First-principles data

| Formula | Space group | Case | lab value | Functional | Remark | Result |
|---|---|---|---|---|---|---|
| tungsten | Pm-3n, #223 | uniaxial strain ∥ [111]: +1% | - | AM05 | doubtful: the average over energy may be far from the value at the Fermi level itself, and can even change the other way | density of states within about 0.2 eV of the Fermi level 0.358 states/eV per atom |
| DyCuPb | P6_3mc, #186 | - | - | DFT (r2SCAN) | - | density of states within about 0.2 eV of the Fermi level 1.604 states/eV per atom; spin polarisation near the Fermi level -92.53 %; largest spin moment on one atom 4.727 μB |
| Ni2CuAl5 | P2, #3 | same cell size and shape as Ni2AgAl5 | - | DFT (r2SCAN) | - | density of states within about 0.2 eV of the Fermi level 0.317 states/eV per atom |
| Zr4RhCu | Cmmm | - | - | DFT (r2SCAN) | - | density of states within about 0.2 eV of the Fermi level 0.533 states/eV per atom |
| Mn3Al2Si | Cmmm, #65 | - | - | r²SCAN+rVV10 | - | density of states within about 0.2 eV of the Fermi level 0.416 states/eV per atom; spin polarisation near the Fermi level -33.54 %; largest spin moment on one atom 2.637 μB |
| CuGa2S4 | P-3m1, #164 | - | - | r²SCAN+rVV10 | - | density of states within about 0.2 eV of the Fermi level 0.371 states/eV per atom |
| iron | Fm-3m, #225 | +3.6% shear deformation between [001] and [110] | unstrained Fe (γ (fcc)): ordered moment = 0.7 μB (for Fe, precipitates in fcc copper, 1.5-4.6 K, neutron diffraction) | DFT (r2SCAN) | - | density of states within about 0.2 eV of the Fermi level 0.769 states/eV per atom; mean Fermi velocity 4.049 10⁵ m/s; spin polarisation near the Fermi level -65.86 %; largest spin moment on one atom 2.537 μB; energy relative to the unstrained cell 296.5 meV/atom |
| ScNiCoGe | F-43m, #216 | 15 GPa | - | LAK | - | density of states within about 0.2 eV of the Fermi level 0.871 states/eV per atom; mean Fermi velocity 2.770 10⁵ m/s |
| Ni3AgCuAl3 | Pmm2, #25 | - | - | DFT (LDA) | - | density of states within about 0.2 eV of the Fermi level 0.470 states/eV per atom |
| Lu2ScO2 | I4/mmm, #139 | same cell size and shape as Lu2BiO2 | - | DFT (r2SCAN) | - | density of states within about 0.2 eV of the Fermi level 1.080 states/eV per atom; elastic constant C11 135.0 GPa; elastic constant C12 92.19 GPa; elastic constant C13 52.70 GPa; elastic constant C33 28.77 GPa; elastic constant C44 39.92 GPa |
| La2CrIr3P4 | P-4m2, #115 | - | - | rMGGAC | - | density of states within about 0.2 eV of the Fermi level 0.332 states/eV per atom; spin polarisation near the Fermi level -0.86 %; largest spin moment on one atom 3.257 μB |
| Zr2Co2Ni | Immm, #71 | -1.6% equibiaxial strain in (001) | - | DFT-PBEsol | - | density of states within about 0.2 eV of the Fermi level 1.109 states/eV per atom; energy relative to the unstrained cell 5.504 meV/atom; mean in-plane stress, positive in tension -4.058 GPa |
| Cu5AuSn2 | Amm2, #38 | -1.5% equibiaxial strain in (001) | - | DFT (r2SCAN) | - | density of states within about 0.2 eV of the Fermi level 0.243 states/eV per atom; energy relative to the unstrained cell 3.036 meV/atom; mean in-plane stress, positive in tension -2.129 GPa |
| inverse Heusler Mn2CoGe | F-43m | - | - | WC | - | density of states within about 0.2 eV of the Fermi level 0.833 states/eV per atom; mean Fermi velocity 1.229 10⁵ m/s; spin polarisation near the Fermi level 97.97 %; largest spin moment on one atom 2.568 μB |
| ordered NiGe0.5Si0.5 | P2_1/m, #11 | -2% equibiaxial strain in (001) | - | DFT-PBEsol | - | density of states within about 0.2 eV of the Fermi level 0.301 states/eV per atom; energy relative to the unstrained cell 9.465 meV/atom; mean in-plane stress, positive in tension -5.991 GPa |
| CdGa2 | I4/mmm | - | - | hybrid DFT (HSE06) | doubtful: it relaxed to a cell whose proportions differ from the given one's by over 8% | density of states within about 0.2 eV of the Fermi level 0.358 states/eV per atom; mean Fermi velocity 13.25 10⁵ m/s |